Simulation summary

PET-OMat-S+D3(BJ) (machine-learned potential) predicts that a neutral Mg-on-Be antisite in MgBeSi2As4 (space group I-4) (64-atom cell, from the pure elements) has a formation energy of -0.4 eV.